Formula & Symmetry & Case & Functional & Remark & Result \\
\hline
AlPS$_4$ & #82 & -3% (001) biaxial strain & r2SCAN+D4 & - & energy difference ΔE with respect to the unstrained lattice 3.164 meV atom⁻¹; average in-plane stress (tensile positive) -0.746 GPa \\
MgZn2S3 & P3m1 & +1% biaxial strain in the (0001) plane & r2SCAN meta-GGA & - & energy difference ΔE with respect to the unstrained lattice 1.683 meV atom⁻¹; average in-plane stress (tensile positive) 1.376 GPa \\
Hg2Zn4S5Se & R3m & +2% biaxial strain in the (0001) plane, other dimensions held & DFT (PBEsol) & - & energy difference ΔE with respect to the unstrained lattice 7.779 meV atom⁻¹; average in-plane stress (tensile positive) 2.764 GPa \\
C$_2$O$_6$SrZn & #148 & +0.75% (10$\bar{1}$0) biaxial strain & SevenNet-l3i5+D3(BJ) (machine-learned potential) & - & energy difference ΔE with respect to the unstrained lattice 0.461 meV atom⁻¹; average in-plane stress (tensile positive) 0.832 GPa \\
ordered Sc$_{0.5}$Al$_{0.5}$N & #156 & under uniaxial strain of -2.25% in the [11$\bar{2}$0] direction, other dimensions fixed & DFT (PBEsol) & - & energy difference ΔE with respect to the unstrained lattice 5.541 meV atom⁻¹; applied uniaxial stress (σ > 0 for tension) -6.410 GPa \\
Hf$_2$PdW & #123 & [110] axis strained uniaxially by +4.5% & PET-OMat-S (machine-learned potential) & - & energy difference ΔE with respect to the unstrained lattice 18.01 meV atom⁻¹; applied uniaxial stress (σ > 0 for tension) 7.080 GPa \\
Cl$_6$SnZr & #148 & [0001] axis strained uniaxially by -0.8% & r2SCAN meta-GGA & - & energy difference ΔE with respect to the unstrained lattice 0.137 meV atom⁻¹; applied uniaxial stress (σ > 0 for tension) -0.193 GPa \\
Ba$_2$Bi$_3$PZn$_4$ & #21 & -1.5% (001) biaxial strain & PET-MAD-S 1.6 (machine-learned potential) & doubtful: it relaxed to a cell whose proportions differ from the given one's by over 8% & energy difference ΔE with respect to the unstrained lattice 3.103 meV atom⁻¹; average in-plane stress (tensile positive) -1.235 GPa \\
baddeleyite O$_2$Ti & - & -1.5% (001) biaxial strain & r2SCAN meta-GGA & - & energy difference ΔE with respect to the unstrained lattice 5.971 meV atom⁻¹; average in-plane stress (tensile positive) -6.748 GPa \\
pseudowollastonite-type O$_3$SiSr & - & -0.8% (100) biaxial strain & PET-OMAD-S (machine-learned potential) & - & energy difference ΔE with respect to the unstrained lattice 0.905 meV atom⁻¹; average in-plane stress (tensile positive) -1.245 GPa \\
TiPd2 & I4/mmm & +3% uniaxial strain along [100] & DFT (PBEsol) & doubtful & energy difference ΔE with respect to the unstrained lattice -6.877 meV atom⁻¹ \\
CuInMgS$_4$Zn & #82 & +6.75% shear, axes [001] and [110] & DFT (PBEsol) & - & energy difference ΔE with respect to the unstrained lattice 10.83 meV atom⁻¹; shear stress 2.474 GPa \\
Ca2Y2AgAuTe6 & Amm2 & -2% biaxial strain in the (001) plane & DFT (PBEsol) & - & energy difference ΔE with respect to the unstrained lattice 5.538 meV atom⁻¹; average in-plane stress (tensile positive) -1.625 GPa \\
Sr2AlNbO6 & Fm-3m & +1% biaxial strain in the (001) plane & r2SCAN meta-GGA & - & energy difference ΔE with respect to the unstrained lattice 2.315 meV atom⁻¹; average in-plane stress (tensile positive) 3.347 GPa \\
In$_2$N$_4$ScY & #99 & +2% (001) biaxial strain & DFT (PBEsol) & - & energy difference ΔE with respect to the unstrained lattice 8.568 meV atom⁻¹; average in-plane stress (tensile positive) 5.164 GPa \\
O$_4$PbSr$_3$ & #38 & +4.5% (100) biaxial strain & r2SCAN+rVV10+SOC & - & energy difference ΔE with respect to the unstrained lattice 32.61 meV atom⁻¹; average in-plane stress (tensile positive) 5.897 GPa \\